First-principles data

According to r²SCAN+rVV10, a free-standing (110) film of 8 cation layers cut from tetragonal (P42/nmc) ZrO2 (indexed on a 3.6 × 3.6 × 5.2 Å cell, with 2 × (O replaced by 2 F) on each face per 26 Å² cell) (remark: not checked against measurements; it may have no barrier to the lower form; only metastable) has a surface energy γ (mean of both faces, relative to the crystal and free HF and H2O at 0 K) of -1.32 J m⁻², an energy with respect to the bulk monoclinic (P21/c) phase and isolated HF and H2O molecules at 0 K of -212.1 meV per cation, a formation energy of the F-substituted slab from the clean slab and HF with loss of H2O, per O replaced by 2 F (negative if favourable) of -2.776 eV, an E_rel with respect to the lowest minimum located for this film of 33 meV per cation, an absolute vacuum-level difference between the two surfaces of 0.00 eV and an ionisation energy minus that of the adsorbate-free film (taken from the bulk valence band edge, mean of both sides) of 0.08 eV.
At the PBEsol on r²SCAN+rVV10 geometries level, a free-standing (100) film of 6 cation layers cut from polar orthorhombic (Pca21) Hf0.5Zr0.5O2 (polar axis c, Hf and Zr in alternate planes, at +1.5% biaxial strain, bare) (remark: not checked against measurements; it may have no barrier to the lower form; only metastable) shows a surface energy γ (mean of both faces, relative to the equally strained crystal) of 1.53 J m⁻², a total energy referenced to the zero-strain bulk monoclinic phase (space group P21/c) of 496.5 meV per cation and a difference in vacuum energy level, positively poled face minus negatively poled face of -0.16 eV.
According to one-shot HSE06 on r²SCAN+rVV10 orbitals and geometries, a free-standing (100) film of 7 cation layers cut from monoclinic (P21/c) HfO2 (bare) (remark: not checked against measurements) has a surface energy γ (mean of both faces) of 2.04 J m⁻² and a relative energy with the bulk monoclinic (P21/c) phase set to zero of 495.7 meV per cation.